a single Ir adatom at a B step (with a triangular microfacet) of Pt(111); transition-state theory on RPBE with PBEsol's prefactor (remark: the same calculation in r2SCAN+rVV10 missed its lab check on barriers; functionals disagree on its spin); terrace hopping rate per path at 25 °C 2.9e+07 s⁻¹; terrace hopping rate per path at 100 °C 2.8e+08 s⁻¹; terrace hopping rate per path at 250 °C 3.8e+09 s⁻¹; terrace hopping rate per path at 400 °C 1.6e+10 s⁻¹
a single Mg adatom at an A step (with a square microfacet) of Pd(111); transition-state theory on r2SCAN+rVV10 with PBEsol's prefactor (remark: this method missed its lab check on barriers; the slab's magnetism may be an artefact; only a scale, as the barrier is under 3 kT); terrace hopping rate per path at 100 °C 2.6e+11 s⁻¹; terrace hopping rate per path at 250 °C 5.2e+11 s⁻¹; terrace hopping rate per path at 400 °C 7.6e+11 s⁻¹
single Au adatom at a square-microfacet (A-type) step on the Ir(111) surface; transition-state theory on r2SCAN+rVV10 (remark: this method missed its lab check on barriers); terrace hopping rate per path at 25 °C 1.1e+09 s⁻¹; terrace hopping rate per path at 100 °C 4.6e+09 s⁻¹; terrace hopping rate per path at 250 °C 2.3e+10 s⁻¹; terrace hopping rate per path at 400 °C 5.6e+10 s⁻¹
lone Al adatom on stepped Hf(0001) at the B step (triangular microfacet); transition-state theory on r2SCAN+rVV10 with PBEsol's prefactor (remark: this method missed its lab check on barriers; the slab's magnetism may be an artefact); terrace hopping rate per path at 25 °C 1e+08 s⁻¹; terrace hopping rate per path at 100 °C 9.1e+08 s⁻¹; terrace hopping rate per path at 250 °C 1.1e+10 s⁻¹; terrace hopping rate per path at 400 °C 4.3e+10 s⁻¹
single Cr atom adsorbed at a close-packed step of Al(100); transition-state theory on RPBE with r2SCAN+rVV10's prefactor (remark: the same calculation in r2SCAN+rVV10 missed its lab check on barriers); terrace hopping rate per path at 25 °C 150 s⁻¹; terrace hopping rate per path at 100 °C 19000 s⁻¹; terrace hopping rate per path at 250 °C 4.7e+06 s⁻¹; terrace hopping rate per path at 400 °C 1e+08 s⁻¹
lone Co adatom on stepped Ti(0001) at the B step (triangular microfacet); transition-state theory on r2SCAN+rVV10 with PBEsol's prefactor (remark: this method missed its lab check on barriers; the program warned about an electronic state; only a scale, as the barrier is under 3 kT); terrace hopping rate per path at 400 °C 2.2e+11 s⁻¹
lone Au adatom on stepped Zn(0001) at the B step (triangular microfacet); transition-state theory on r2SCAN+rVV10 (remark: this method missed its lab check on barriers; the adatom is metastable, as it's lower once it enters or rearranges the surface; only a scale, as the barrier is under 3 kT); terrace hopping rate per path at 25 °C 3.6e+11 s⁻¹; terrace hopping rate per path at 100 °C 4.6e+11 s⁻¹; terrace hopping rate per path at 250 °C 6.2e+11 s⁻¹; terrace hopping rate per path at 400 °C 7.3e+11 s⁻¹
single Mn adatom at a square-microfacet (A-type) step on the Ag(111) surface; transition-state theory on PBEsol with r2SCAN+rVV10's prefactor (remark: the same calculation in r2SCAN+rVV10 missed its lab check on barriers; the adatom is metastable, as it's lower once it enters or rearranges the surface; only a scale, as the barrier is under 3 kT); terrace hopping rate per path at 25 °C 1.8e+11 s⁻¹; terrace hopping rate per path at 100 °C 2.9e+11 s⁻¹; terrace hopping rate per path at 250 °C 4.7e+11 s⁻¹; terrace hopping rate per path at 400 °C 6.2e+11 s⁻¹
single Fe atom adsorbed at a close-packed step of Ni(100); transition-state theory on RPBE (remark: the same calculation in r2SCAN+rVV10 missed its lab check on barriers); terrace hopping rate per path at 25 °C 2.0 s⁻¹; terrace hopping rate per path at 100 °C 570 s⁻¹; terrace hopping rate per path at 250 °C 370000 s⁻¹; terrace hopping rate per path at 400 °C 1.3e+07 s⁻¹
single Mn adatom at a square-microfacet (A-type) step on the Au(111) surface; transition-state theory on PBEsol with r2SCAN+rVV10's prefactor (remark: the same calculation in r2SCAN+rVV10 missed its lab check on barriers; only a scale, as the barrier is under 3 kT); terrace hopping rate per path at 100 °C 9e+10 s⁻¹; terrace hopping rate per path at 250 °C 2e+11 s⁻¹; terrace hopping rate per path at 400 °C 3.2e+11 s⁻¹